## TiAl₂ in P6₃/mmc, hexagonal, (10-10)-oriented surface, thickness t = 8.8 Å
r²SCAN results
surface energy: 1.7 J/m2

## Cs₂TaBr₆ in P-3m1, trigonal, (0001)-oriented surface, thickness t = 12.5 Å
PBEsol results
surface energy: 0.0 J/m2

## FeCo₄Ni₄ in I4/mmm, tetragonal, (001)-oriented surface, thickness t = 5.2 Å
PBEsol results
surface energy: 2.9 J/m2

## RhCu₅ in R32, rhombohedral, (10-10)-oriented surface, thickness t = 6.4 Å
MACE-MPA-0 (machine-learned potential) results
surface energy: 1.6 J/m2

## YNbSi in P4/nmm, (100) surface, 5.9 Å film
HSE06 results
remark: doubtful: it includes the strain energy of another functional's geometry
surface energy: 2.0 J/m2

## Ru2Pt3 in R-3m, (10-11) surface, 4.7 Å film
HSE06 results
remark: doubtful: it includes the strain energy of another functional's geometry
surface energy: 2.4 J/m2

## LaPt₂Ge in Pnma, orthorhombic, (100)-oriented surface, thickness t = 11.4 Å
PET-OMAD-S (machine-learned potential) results
surface energy: 1.2 J/m2

## ZrNi₂Cu in I4/mmm, tetragonal, (100)-oriented surface, thickness t = 5.7 Å
PBEsol results
surface energy: 2.2 J/m2

## CsCl-type uranium monoantimonide, (110)-oriented surface, thickness t = 10.4 Å
LDA results
remark: doubtful: it includes the strain energy of another functional's geometry
surface energy: 1.0 J/m2

## MgPbF₆ in R-3, rhombohedral, (11-20)-oriented surface, thickness t = 13.3 Å
r²SCAN results
surface energy: 0.7 J/m2

## In₂Ga₂AlSb₅ in I-4m2, tetragonal, (100)-oriented surface, thickness t = 8.9 Å
PET-OMat-S+D3(BJ) (machine-learned potential) results
surface energy: 0.6 J/m2

## TiRuCoAl in F-43m, cubic, (110)-oriented surface, thickness t = 6.3 Å
SevenNet-0 (machine-learned potential) results
surface energy: 1.9 J/m2

## MgCd2Sn2Se5 in R3m, (11-20) surface, 8.1 Å film
r²SCAN results
remark: doubtful: it includes the strain energy of another functional's geometry
surface energy: 0.3 J/m2

## CaPtGeSi2 in I4mm, (100) surface, 8.5 Å film
MACE-MPA-0 (machine-learned potential) results
surface energy: 0.8 J/m2

## ScHfAg in Pnma, (100) surface, 9.5 Å film
HSE06 results
remark: doubtful: it includes the strain energy of another functional's geometry
surface energy: 1.6 J/m2

## RhSn4 in I41/acd, (001) surface, 5.8 Å film
WC results
remark: doubtful: it includes the strain energy of another functional's geometry
surface energy: 0.6 J/m2

## arsenopyrite-type iridium dinitride, (010)-oriented surface, thickness t = 4.9 Å
LDA results
remark: doubtful: it includes the strain energy of another functional's geometry
surface energy: 1.8 J/m2

## Ca2Pd2Ga in C2/c, (100) surface, 14.3 Å film
PBEsol results
surface energy: 1.0 J/m2

## RhPtNiAl₃ in P4mm, tetragonal, (110)-oriented surface, thickness t = 6.2 Å
SevenNet-0 (machine-learned potential) results
surface energy: 1.3 J/m2

## SrPtO3 in Cmcm, (110) surface, 9.2 Å film
PBEsol results
surface energy: 1.5 J/m2

## LaScGa2 in Fm-3m, (110) surface, 12.5 Å film
HISS results
remark: doubtful: it includes the strain energy of another functional's geometry
surface energy: 1.0 J/m2

## ZrNbGa in P4/nmm, (100) surface, 5.7 Å film
r²SCAN results
surface energy: 2.3 J/m2

## hexagonal tantalum diboride, (10-11)-oriented surface, thickness t = 4.1 Å
r²SCAN results
surface energy: 1.9 J/m2

## ZrPS in P4/nmm, tetragonal, (100)-oriented surface, thickness t = 7.1 Å
r²SCAN+SOC results
surface energy: 1.0 J/m2